DFT results

bare (010)-oriented β-Ga₂O₃ surface, surface Ga atom (bonded to 5 O; 1.8 Å below the adsorbate-free surface's top heavy atom) beside reacted WF6 (split into F5W (on Ga and O) and F (on Ga)), θ = 0.73 nm⁻² by HSE06 ΔSCF on r²SCAN+rVV10 geometries (remark: its lab check passed, but had no case like this; the surface is metastable, as it has a lower form; its calibration, in a metal, may not carry over; other products may be lower) → EB(Ga 2p3/2) (adsorbate-free surface E_vac = 0, calibrated to one experimental line) 1123.63 eV
bare, unpassivated (110) GaAs, surface Ga atom (bonded to 3 As, and to N of the adsorbate; 0.2 Å below the adsorbate-free surface's top heavy atom) beside intact adsorbed Ta(NMe2)5, θ = 0.74 nm⁻² by r²SCAN ΔSCF on r²SCAN+rVV10 geometries (remark: its lab check passed, but had no case like this; its calibration, in a metal, may not carry over) → EB(Ga 2p3/2) (adsorbate-free surface E_vac = 0, calibrated to one experimental line) 1121.65 eV
bare GaN(10-10), surface Ga atom (bonded to 3 N, and to O of the adsorbate; level with the adsorbate-free surface's top heavy atom) beside intact adsorbed acetylacetone (enol), coverage 1.01 per nm² by r²SCAN ΔSCF on r²SCAN+rVV10 geometries (remark: its lab check passed, but had no case like this; its calibration, in a metal, may not carry over; at best metastable, as a reacted form is lower) → EB(Ga 2p3/2) (adsorbate-free surface E_vac = 0, calibrated to one experimental line) 1121.85 eV